1. the aqueous equilibrium [Ag(CH2N5)(H2O)] ⇌ [Ag(CH2N5)(OH)]⁻ + H⁺, ligand, in any protonation state: 5-aminotetrazolate: DLPNO-CCSD(T)/CBS//B3LYP-D4 plus ωB97M-V/SMD solvation with no outer waters and a literature proton hydration energy (remark: the same calculation in ωB97M-V/SMD missed its lab check; the method's mean absolute error on like measurements is 4.4 log units) ionisation constant pKa at 25 °C 11.1
2. acid ionization of [Sn(C6H4O2)(H2O)2] to [Sn(C6H4O2)(OH)]⁻ and H⁺ with loss of H2O in aqueous solution, ligand, in any protonation state: catecholate: DLPNO-CCSD(T)/CBS//B3LYP-D4 plus ωB97M-V/SMD solvation with no outer waters and a literature proton hydration energy (remark: the same calculation in ωB97M-V/SMD missed its lab check; the method's mean absolute error on like measurements is 4.4 log units) ionisation constant pKa at 25 °C 5.3
3. the aqueous equilibrium [Pd(HSO4)(H2O)3]⁺ ⇌ [Pd(SO4)(H2O)3] + H⁺, ligand, in any protonation state: sulfate: PBE0-D3(BJ)/SMD//B3LYP-D4 with 12 explicit outer waters (remark: the same calculation in ωB97M-V/SMD missed its lab check; the method's mean absolute error on like measurements is 2.2 log units; a species often fell apart among outer waters) ionisation constant pKa at 25 °C -6.6
4. acid dissociation [Cu(C10H13N2O8)]⁻ ⇌ [Cu(C10H12N2O8)]²⁻ + H⁺ in aqueous solution, ligand, in any protonation state: ethylenediaminetetraacetate: r²SCAN-D4/SMD//B3LYP-D4 with no outer waters and a literature proton hydration energy (remark: the same calculation in ωB97M-V/SMD missed its lab check; the method's mean absolute error on like measurements is 4.0 log units) ionisation constant pKa at 25 °C 4.2
5. reversible dissociation of C4H6O5(aq) to C4H5O5⁻(aq) and H⁺(aq), ligand, in any protonation state: L-malate: r²SCAN-D4/SMD//B3LYP-D4 with 12 explicit outer waters (remark: the method's mean absolute error on like measurements is 2.0 log units) ionisation constant pKa at 25 °C 4.8
6. H⁺ release from aqueous [Co(C4H4O6)(H2O)4]⁺ with elimination of H2O to form dissolved [Co(C4H3O6)(H2O)3], ligand, in any protonation state: L-tartrate: ωB97M-V/C-PCM//B3LYP-D4 with no outer waters and a literature proton hydration energy (remark: the same calculation in ωB97M-V/SMD missed its lab check) ionisation constant pKa at 25 °C -5.2
7. acid ionization of [Pb(C6H4O2)(H2O)2] to [Pb(C6H4O2)(OH)]⁻ and H⁺ with loss of H2O in aqueous solution, ligand, in any protonation state: catecholate: ωB97M-V/C-PCM//B3LYP-D4 with no outer waters and a literature proton hydration energy (remark: the same calculation in ωB97M-V/SMD missed its lab check) ionisation constant pKa at 25 °C 9.7
8. loss of H⁺ from the neutral complex [Co(C2H5O7P2)(H2O)3] to give [Co(C2H4O7P2)(H2O)3]⁻ in water, ligand, in any protonation state: 1-hydroxyethane-1,1-diphosphonate: PBE0-D3(BJ)/SMD//B3LYP-D4 with no outer waters and a literature proton hydration energy (remark: the same calculation in ωB97M-V/SMD missed its lab check; the method's mean absolute error on like measurements is 4.1 log units; a ligand is largely a radical, so the oxidation state is only formal) ionisation constant pKa at 25 °C 2.6
9. loss of H⁺ from the neutral complex [As(C4H4O6)(OH)] to give [As(C4H3O6)(OH)]⁻ in water, ligand, in any protonation state: L-tartrate: r²SCAN-D4/SMD//B3LYP-D4 with no outer waters and a literature proton hydration energy (remark: the same calculation in ωB97M-V/SMD missed its lab check; the method's mean absolute error on like measurements is 4.0 log units) ionisation constant pKa at 25 °C 2.1
10. the aqueous equilibrium [Hg(C2H8N2)(H2O)3]²⁺ ⇌ [Hg(C2H8N2)(OH)(H2O)]⁺ + H2O + H⁺, ligand, in any protonation state: ethylenediamine: r²SCAN-D4/SMD//B3LYP-D4 with no outer waters and a literature proton hydration energy (remark: the same calculation in ωB97M-V/SMD missed its lab check; the method's mean absolute error on like measurements is 4.0 log units) ionisation constant pKa at 25 °C -0.2
11. the aqueous equilibrium [TaO(C2H4NO2)2(OH)(H2O)] ⇌ [TaO(C2H4NO2)2(OH)2]⁻ + H⁺, ligand, in any protonation state: glycinate: PBE0-D3(BJ)/SMD//B3LYP-D4 with 12 explicit outer waters (remark: the same calculation in ωB97M-V/SMD missed its lab check; the method's mean absolute error on like measurements is 2.2 log units) ionisation constant pKa at 25 °C 6.2
12. the aqueous equilibrium [Pb(C6H5O2)(H2O)2]⁺ ⇌ [Pb(C6H4O2)(H2O)2] + H⁺, ligand, in any protonation state: catecholate: ωB97M-V/SMD//B3LYP-D4 with 12 explicit outer waters (remark: this method missed its lab check; the method's mean absolute error on like measurements is 1.6 log units) ionisation constant pKa at 25 °C 3.9, standard reaction free energy ΔG° at 25 °C 22.0 kJ mol⁻¹